DFT results

YV4O8 [P2_1/c, No. 14], element: Li by the filling of voids (a learned potential's choice of filling) → number of Li atoms inserted per formula unit 1